Compound, Symmetry, System, Functional, Result
tetragonal Ca3Y, "P4/nmm, tetragonal", -, optPBE-vdW, volume 39 Å³/atom
Ba4BiO6, R-3c, +1.2% biaxial strain in the (10-10) plane, r2SCAN+D3(BJ)-ATM, mean density of states in a window of roughly ±0.4 eV centred on EF 0.235 states/eV per atom
Cs2RbFeF6, I4/m, spins alternating (110) planes, DFT-PBEsol, lattice parameter along the a axis 6.499 Å; lattice parameter c 9.153 Å; ρ_calc 4.477 g/cm^3; ⟨dNN⟩ 2.247 Å
AgAlSe2, Cm, -, mBEEF, mean density of states in a window of roughly ±0.4 eV centred on EF 0.114 states/eV per atom